Simulation summary

formula & system & functional & remark & result \\
\hline
fcc Ir(111) with an ordered adlayer of one H atom per primitive surface cell & primitive surface cell & PBEsol + Boltzmann transport & the same calculation in r2SCAN missed its lab check; the layer's order was imposed; the layer has no moiré or disorder to scatter from & non-specularity 1 − p of electron scattering (0 if specular) 0.474; surface-scattering contribution to the resistivity–thickness product per surface, thick-film limit 2.78 μΩ cm nm \\
P-3m1 Pt2Al3(01-12) with 8.0 O atoms per nm², deposited at random and annealed & averaged over 2 configurations, surface cell area 151 Å² & PBEsol + Boltzmann transport & the same calculation in r2SCAN missed its lab check on pure metals & non-specularity 1 − p of electron scattering (0 if specular) 0.857; thickness-normalized surface resistivity contribution, Δρ·t per surface, thick film, current-direction average 24.48 μΩ cm nm; resistivity increase due to surface scattering times film thickness, per surface, for thick films carrying current along [2-1-10] 19.41 μΩ cm nm; resistivity increase due to surface scattering times film thickness, per surface, for thick films carrying current along [01-1-1] 29.56 μΩ cm nm \\
fcc Rh(111) with a flat, clean surface & 100 Å² surface cell & LAK + Boltzmann transport & the same calculation in r2SCAN missed its lab check & non-specularity 1 − p of electron scattering (0 if specular) 0.654; surface-scattering contribution to the resistivity–thickness product per surface, thick-film limit 3.39 μΩ cm nm; pre-relaxation diffuseness 1 - p of electron scattering (0 if perfectly specular) 0.654; surface-scattering contribution to the resistivity–thickness product per surface, thick-film limit, for fully diffuse scattering (p = 0) 5.18 μΩ cm nm \\
fcc Cu(111) with one adsorbed Cl atom per cell & 89 Å² surface cell & LAK + Boltzmann transport & the same calculation in r2SCAN missed its lab check & non-specularity 1 − p of electron scattering (0 if specular) 0.334; surface-scattering contribution to the resistivity–thickness product per surface, thick-film limit 3.92 μΩ cm nm; effective diffuse-scattering area per defect 11.6 Å²; Δ(ρt) relative to the clean surface, per defect per nm² 1.36 μΩ cm nm \\
body-centred cubic molybdenum (100) substrate with a thin melt-quenched Al2O3 coating & 50×10¹⁴ atoms/cm² in the layer, 2-sample average, 159 Å² lateral cell & PBEsol + Boltzmann transport & the same calculation in r2SCAN missed its lab check; a learned potential made the layer; the bare face reconstructs in this cell & non-specularity 1 − p of electron scattering (0 if specular) 0.834; surface-scattering contribution to the resistivity–thickness product per surface, thick-film limit 10.22 μΩ cm nm \\
hcp Ru(0001) with one surface Ru vacancy per cell & simulation cell covering 101 Å² of surface & r2SCAN + Boltzmann transport & this method missed its lab check & non-specularity 1 − p of electron scattering (0 if specular) 0.531; surface-scattering contribution to the resistivity–thickness product per surface, thick-film limit 3.80 μΩ cm nm; effective diffuse-scattering area per defect 50.3 Å²; Δ(ρt) relative to the clean surface, per defect per nm² 3.60 μΩ cm nm \\
CsCl-type NiAl(110) with one adsorbed Ti atom per cell & 93 Å² surface cell & LAK + Boltzmann transport & the same calculation in r2SCAN missed its lab check on pure metals & non-specularity 1 − p of electron scattering (0 if specular) 0.549; thickness-normalized surface resistivity contribution, Δρ·t per surface, thick film, current-direction average 7.64 μΩ cm nm; resistivity increase due to surface scattering times film thickness, per surface, for thick films carrying current along [001] 5.69 μΩ cm nm; resistivity increase due to surface scattering times film thickness, per surface, for thick films carrying current along [1-10] 9.60 μΩ cm nm; effective diffuse-scattering area per defect 30.0 Å²; Δ(ρt) relative to the clean surface, per defect per nm² 4.17 μΩ cm nm \\
hcp Ru(10-11) under a thin melt-quenched TiN layer & layer of 44 atoms per nm², mean of 2 samples, cut with its top layer 0.34 Å above the next, 105 Å² surface cell & PBEsol + Boltzmann transport & the same calculation in r2SCAN missed its lab check; a learned potential made the layer; so thin a layer can crystallize, which makes the result depend on the cell & non-specularity 1 − p of electron scattering (0 if specular) 0.858; thickness-normalized surface resistivity contribution, Δρ·t per surface, thick film, current-direction average 7.77 μΩ cm nm; resistivity increase due to surface scattering times film thickness, per surface, for thick films carrying current along [1-210] 7.68 μΩ cm nm; resistivity increase due to surface scattering times film thickness, per surface, for thick films carrying current along [10-1-2] 7.86 μΩ cm nm \\
CsCl-type IrAl(110) under a thin melt-quenched TaN layer & layer of 43 atoms per nm², mean of 2 samples, 101 Å² surface cell & PBEsol with spin–orbit coupling + Boltzmann transport & the same calculation in r2SCAN missed its lab check on pure metals; a learned potential made the layer; a wider cell would probably scatter more & non-specularity 1 − p of electron scattering (0 if specular) 0.350; thickness-normalized surface resistivity contribution, Δρ·t per surface, thick film, current-direction average 15.17 μΩ cm nm; resistivity increase due to surface scattering times film thickness, per surface, for thick films carrying current along [001] 10.32 μΩ cm nm; resistivity increase due to surface scattering times film thickness, per surface, for thick films carrying current along [1-10] 19.88 μΩ cm nm \\
L10 TiAl(111) under a thin melt-quenched TiN layer & layer of 43 atoms per nm², mean of 2 samples, 111 Å² surface cell & PBEsol + Boltzmann transport & the same calculation in r2SCAN missed its lab check on pure metals; a learned potential made the layer; so thin a layer can crystallize, which makes the result depend on the cell; a lower electronic state was found but not used & non-specularity 1 − p of electron scattering (0 if specular) 0.867; thickness-normalized surface resistivity contribution, Δρ·t per surface, thick film, current-direction average 15.40 μΩ cm nm; resistivity increase due to surface scattering times film thickness, per surface, for thick films carrying current along [1-10] 12.10 μΩ cm nm; resistivity increase due to surface scattering times film thickness, per surface, for thick films carrying current along [11-2] 18.70 μΩ cm nm \\
bcc Mo(211) under a thin melt-quenched Ta layer & 25×10¹⁴ atoms/cm² in the layer, 2-sample average, 146 Å² lateral cell & PBEsol + Boltzmann transport & the same calculation in r2SCAN missed its lab check; a learned potential made the layer; so thin a layer can crystallize, which makes the result depend on the cell & non-specularity 1 − p of electron scattering (0 if specular) 0.697; thickness-normalized surface resistivity contribution, Δρ·t per surface, thick film, current-direction average 7.76 μΩ cm nm; resistivity increase due to surface scattering times film thickness, per surface, for thick films carrying current along [1-1-1] 6.36 μΩ cm nm; resistivity increase due to surface scattering times film thickness, per surface, for thick films carrying current along [01-1] 9.16 μΩ cm nm \\
fcc Rh(100) with a thin melt-quenched TiN overlayer & 43×10¹⁴ atoms/cm² in the layer, 2-sample average, 116 Å² lateral cell & PBEsol + Boltzmann transport & the same calculation in r2SCAN missed its lab check; a learned potential made the layer; so thin a layer can crystallize, which makes the result depend on the cell & non-specularity 1 − p of electron scattering (0 if specular) 0.749; surface-scattering contribution to the resistivity–thickness product per surface, thick-film limit 5.02 μΩ cm nm \\
N/CoSi2(111), Si-terminated, CaF2-type substrate, one adsorbed N atom per cell & (Co) subsurface layer 0.77 Å below the top layer as cut, in-plane cell area 147 Å² & LAK + Boltzmann transport & the same calculation in r2SCAN missed its lab check on pure metals & non-specularity 1 − p of electron scattering (0 if specular) 0.729; surface-scattering contribution to the resistivity–thickness product per surface, thick-film limit 13.89 μΩ cm nm; effective diffuse-scattering area per defect 63.3 Å²; Δ(ρt) relative to the clean surface, per defect per nm² 12.06 μΩ cm nm \\
fcc Rh(111) under a thin melt-quenched Rh2O3 layer & layer of 45 atoms per nm², mean of 2 samples, 100 Å² surface cell & PBEsol + Boltzmann transport & the same calculation in r2SCAN missed its lab check; a learned potential made the layer & non-specularity 1 − p of electron scattering (0 if specular) 0.873; surface-scattering contribution to the resistivity–thickness product per surface, thick-film limit 4.56 μΩ cm nm \\
Al-terminated C2/m CuAl(001) with one adsorbed F atom per cell & cut with its top layer 0.22 Å above the next (Al) layer, termination variant 1, 146 Å² surface cell, cell with β = 125° & r2SCAN + Boltzmann transport & this method missed its lab check on pure metals; the bare face reconstructs in this cell & non-specularity 1 − p of electron scattering (0 if specular) 0.599; thickness-normalized surface resistivity contribution, Δρ·t per surface, thick film, current-direction average 14.04 μΩ cm nm; resistivity increase due to surface scattering times film thickness, per surface, for thick films carrying current along [010] 10.19 μΩ cm nm; resistivity increase due to surface scattering times film thickness, per surface, for thick films carrying current along [100] 17.87 μΩ cm nm; effective diffuse-scattering area per defect 4.5 Å²; Δ(ρt) relative to the clean surface, per defect per nm² 1.07 μΩ cm nm \\
CsCl-type RuAl(110) with one surface Al vacancy per cell & 101 Å² surface cell & PBEsol + Boltzmann transport & the same calculation in r2SCAN missed its lab check on pure metals & non-specularity 1 − p of electron scattering (0 if specular) 0.739; thickness-normalized surface resistivity contribution, Δρ·t per surface, thick film, current-direction average 8.03 μΩ cm nm; resistivity increase due to surface scattering times film thickness, per surface, for thick films carrying current along [001] 3.99 μΩ cm nm; resistivity increase due to surface scattering times film thickness, per surface, for thick films carrying current along [1-10] 12.09 μΩ cm nm; effective diffuse-scattering area per defect 32.2 Å²; Δ(ρt) relative to the clean surface, per defect per nm² 3.50 μΩ cm nm \\
Ti adatom on CsCl-type RhAl(110), one per surface cell & simulation cell covering 100 Å² of surface & r2SCAN + Boltzmann transport & this method missed its lab check on pure metals; a wider cell would probably scatter more & non-specularity 1 − p of electron scattering (0 if specular) 0.367; thickness-normalized surface resistivity contribution, Δρ·t per surface, thick film, current-direction average 10.38 μΩ cm nm; resistivity increase due to surface scattering times film thickness, per surface, for thick films carrying current along [001] 14.67 μΩ cm nm; resistivity increase due to surface scattering times film thickness, per surface, for thick films carrying current along [1-10] 6.04 μΩ cm nm; effective diffuse-scattering area per defect 26.6 Å²; Δ(ρt) relative to the clean surface, per defect per nm² 7.51 μΩ cm nm \\
Pmmn Cu3Al(100) roughened by a half-monolayer strip of its own atoms between two straight steps & steps about 15.4 Å apart, 138 Å² surface cell, with the a axis shorter than b & PBEsol + Boltzmann transport & the same calculation in r2SCAN missed its lab check on pure metals & non-specularity 1 − p of electron scattering (0 if specular) 0.440; thickness-normalized surface resistivity contribution, Δρ·t per surface, thick film, current-direction average 7.09 μΩ cm nm; excess resistivity–thickness product per surface in the thick-film limit, with current along the [001] step edges 4.95 μΩ cm nm; surface-scattering resistivity × thickness per surface of a thick film, for transport across the steps along [010] 9.25 μΩ cm nm \\
fcc Cu(110) with a thin melt-quenched SiO2 overlayer & 39×10¹⁴ atoms/cm² in the layer, 2-sample average, 108 Å² lateral cell & LAK + Boltzmann transport & the same calculation in r2SCAN missed its lab check; a learned potential made the layer & non-specularity 1 − p of electron scattering (0 if specular) 0.358; thickness-normalized surface resistivity contribution, Δρ·t per surface, thick film, current-direction average 4.72 μΩ cm nm; resistivity increase due to surface scattering times film thickness, per surface, for thick films carrying current along [1-10] 4.48 μΩ cm nm; resistivity increase due to surface scattering times film thickness, per surface, for thick films carrying current along [001] 4.96 μΩ cm nm \\
D513 Cu2Al3(11-20) under a thin melt-quenched TiN layer & 44×10¹⁴ atoms/cm² in the layer, 2-sample average, 142 Å² lateral cell & LAK + Boltzmann transport & the same calculation in r2SCAN missed its lab check on pure metals; a learned potential made the layer; so thin a layer can crystallize, which makes the result depend on the cell; a wider cell would probably scatter more & non-specularity 1 − p of electron scattering (0 if specular) 0.829; thickness-normalized surface resistivity contribution, Δρ·t per surface, thick film, current-direction average 23.56 μΩ cm nm; resistivity increase due to surface scattering times film thickness, per surface, for thick films carrying current along [0001] 28.13 μΩ cm nm; resistivity increase due to surface scattering times film thickness, per surface, for thick films carrying current along [1-100] 18.97 μΩ cm nm \\
bcc W(110) roughened by a two-layer-high mound of about one monolayer of its own atoms & 114 Å² surface cell & PBEsol with spin–orbit coupling + Boltzmann transport & the same calculation in r2SCAN missed its lab check & non-specularity 1 − p of electron scattering (0 if specular) 0.719; thickness-normalized surface resistivity contribution, Δρ·t per surface, thick film, current-direction average 11.33 μΩ cm nm; resistivity increase due to surface scattering times film thickness, per surface, for thick films carrying current along [001] 13.37 μΩ cm nm; resistivity increase due to surface scattering times film thickness, per surface, for thick films carrying current along [1-10] 9.29 μΩ cm nm \\
bcc Mo(100) roughened by 0.5 monolayer of its own atoms on random lattice sites and then with 3.8 Cl atoms per nm², deposited at random and annealed & averaged over 2 configurations, surface cell area 159 Å² & r2SCAN + Boltzmann transport & this method missed its lab check; the bare face reconstructs in this cell & non-specularity 1 − p of electron scattering (0 if specular) 0.828; surface-scattering contribution to the resistivity–thickness product per surface, thick-film limit 10.60 μΩ cm nm \\
IrAl(110) (CsCl structure) capped with a thin layer of melt-quenched Ta & 26×10¹⁴ atoms/cm² in the layer, 2-sample average, 101 Å² lateral cell & LAK + Boltzmann transport & the same calculation in r2SCAN missed its lab check on pure metals; a learned potential made the layer; so thin a layer can crystallize, which makes the result depend on the cell; a wider cell would probably scatter more & non-specularity 1 − p of electron scattering (0 if specular) 0.434; thickness-normalized surface resistivity contribution, Δρ·t per surface, thick film, current-direction average 21.18 μΩ cm nm; resistivity increase due to surface scattering times film thickness, per surface, for thick films carrying current along [001] 11.92 μΩ cm nm; resistivity increase due to surface scattering times film thickness, per surface, for thick films carrying current along [1-10] 30.73 μΩ cm nm \\
hcp Ru(10-10) substrate with a thin melt-and-quench RuO2 coating & overlayer of 42 atoms/nm², averaged over 2 samples, substrate cut with a first interlayer spacing of 0.78 Å, surface cell area 92 Å² & LAK + Boltzmann transport & the same calculation in r2SCAN missed its lab check; a learned potential made the layer & non-specularity 1 − p of electron scattering (0 if specular) 0.789; thickness-normalized surface resistivity contribution, Δρ·t per surface, thick film, current-direction average 5.33 μΩ cm nm; resistivity increase due to surface scattering times film thickness, per surface, for thick films carrying current along [1-210] 7.20 μΩ cm nm; resistivity increase due to surface scattering times film thickness, per surface, for thick films carrying current along [0001] 3.46 μΩ cm nm \\
Al-terminated D513 Ni2Al3(0001) with a flat, clean surface & cut with its top layer 1.44 Å above the next (Al) layer, primitive surface cell & r2SCAN + Boltzmann transport & this method missed its lab check on pure metals & non-specularity 1 − p of electron scattering (0 if specular) 0.081; surface-scattering contribution to the resistivity–thickness product per surface, thick-film limit 1.49 μΩ cm nm; pre-relaxation diffuseness 1 - p of electron scattering (0 if perfectly specular) 0.078; surface-scattering contribution to the resistivity–thickness product per surface, thick-film limit, for fully diffuse scattering (p = 0) 18.36 μΩ cm nm \\
hcp Ru(10-10) substrate with a thin melt-and-quench Al2O3 coating & overlayer of 49 atoms/nm², averaged over 2 samples, substrate cut with a first interlayer spacing of 0.78 Å, surface cell area 92 Å² & PBEsol + Boltzmann transport & the same calculation in r2SCAN missed its lab check; a learned potential made the layer & non-specularity 1 − p of electron scattering (0 if specular) 0.802; thickness-normalized surface resistivity contribution, Δρ·t per surface, thick film, current-direction average 5.44 μΩ cm nm; resistivity increase due to surface scattering times film thickness, per surface, for thick films carrying current along [1-210] 7.10 μΩ cm nm; resistivity increase due to surface scattering times film thickness, per surface, for thick films carrying current along [0001] 3.79 μΩ cm nm \\
P21/m AuAl(010) with a flat, clean surface & primitive surface cell, cell with β = 92° & r2SCAN + Boltzmann transport & this method missed its lab check on pure metals & non-specularity 1 − p of electron scattering (0 if specular) 0.230; thickness-normalized surface resistivity contribution, Δρ·t per surface, thick film, current-direction average 4.71 μΩ cm nm; resistivity increase due to surface scattering times film thickness, per surface, for thick films carrying current along [100] 6.93 μΩ cm nm; added resistivity times thickness per surface of a thick film (current perpendicular to [100]) 2.47 μΩ cm nm; pre-relaxation diffuseness 1 - p of electron scattering (0 if perfectly specular) 0.225; surface-scattering contribution to the resistivity–thickness product per surface, thick-film limit, for fully diffuse scattering (p = 0) 20.48 μΩ cm nm \\
Al-terminated Cmmm Al2Ti(001) with a flat, clean surface & primitive surface cell, with the a axis shorter than b & LAK + Boltzmann transport & the same calculation in r2SCAN missed its lab check on pure metals & non-specularity 1 − p of electron scattering (0 if specular) 0.109; thickness-normalized surface resistivity contribution, Δρ·t per surface, thick film, current-direction average 2.96 μΩ cm nm; resistivity increase due to surface scattering times film thickness, per surface, for thick films carrying current along [100] 2.52 μΩ cm nm; resistivity increase due to surface scattering times film thickness, per surface, for thick films carrying current along [010] 3.40 μΩ cm nm; pre-relaxation diffuseness 1 - p of electron scattering (0 if perfectly specular) 0.097; surface-scattering contribution to the resistivity–thickness product per surface, thick-film limit, for fully diffuse scattering (p = 0) 27.05 μΩ cm nm \\
clean, step-free P6322 Al5W(0001) surface terminated by Al & primitive surface mesh & r2SCAN + Boltzmann transport & this method missed its lab check on pure metals & non-specularity 1 − p of electron scattering (0 if specular) 0.007; surface-scattering contribution to the resistivity–thickness product per surface, thick-film limit 0.31 μΩ cm nm; pre-relaxation diffuseness 1 - p of electron scattering (0 if perfectly specular) 0.015; surface-scattering contribution to the resistivity–thickness product per surface, thick-film limit, for fully diffuse scattering (p = 0) 42.64 μΩ cm nm \\
(111)-oriented fluorite-phase NiSi2, terminated by Si, with nitrogen deposited at random positions (7.3 at./nm²) and annealed & average of 2 samples, as-cut top layer 0.78 Å above the next (Ni) layer, surface cell area 151 Å² & r2SCAN + Boltzmann transport & this method missed its lab check on pure metals & non-specularity 1 − p of electron scattering (0 if specular) 0.715; surface-scattering contribution to the resistivity–thickness product per surface, thick-film limit 21.68 μΩ cm nm \\
Pd/Si-terminated Fe2P-type Pd2Si(0001) with a flat, clean surface & cut with its top layer 1.75 Å above the next (Pd/Si) layer, termination variant 1, primitive surface cell & r2SCAN + Boltzmann transport & this method missed its lab check on pure metals & non-specularity 1 − p of electron scattering (0 if specular) 0.055; surface-scattering contribution to the resistivity–thickness product per surface, thick-film limit 2.75 μΩ cm nm; pre-relaxation diffuseness 1 - p of electron scattering (0 if perfectly specular) 0.093; surface-scattering contribution to the resistivity–thickness product per surface, thick-film limit, for fully diffuse scattering (p = 0) 49.87 μΩ cm nm \\
CsCl-type IrAl(110) with an ordered adlayer of one O atom per primitive surface cell & primitive surface mesh & LAK + Boltzmann transport & the same calculation in r2SCAN missed its lab check on pure metals; the layer's order was imposed; the layer has no moiré or disorder to scatter from & non-specularity 1 − p of electron scattering (0 if specular) 0.399; thickness-normalized surface resistivity contribution, Δρ·t per surface, thick film, current-direction average 19.46 μΩ cm nm; resistivity increase due to surface scattering times film thickness, per surface, for thick films carrying current along [001] 1.10 μΩ cm nm; resistivity increase due to surface scattering times film thickness, per surface, for thick films carrying current along [1-10] 37.61 μΩ cm nm \\